crystal & case & theory & remark & energy difference from the monoclinic phase, E − E_monoclinic [meV per formula unit] \\
\hline
HfO2 in the tetragonal P42/nmc phase with 9.38% aluminum and 9.38% phosphorus substitution on the cation sublattice & fully relaxed Hf26Al3P3O64 supercell, one special quasi-random structure & PBEsol & the same calculation in r2SCAN+rVV10 missed its lab check; the tetragonal cell is distorted, and is tetragonal only on average & 16.2 \\